We ran PW6B95-D3(BJ)//ωB97X-D3(BJ) on the reactant complex (RC) for the ligand-exchange reaction MoHCl₃ + BH₃ → MoH₂Cl₂ + BH₂Cl in the gas phase (on the triplet surface) (remark: not checked against measurements) and found that its enthalpy at 298 K relative to the separated reactants is -122.1 kJ/mol.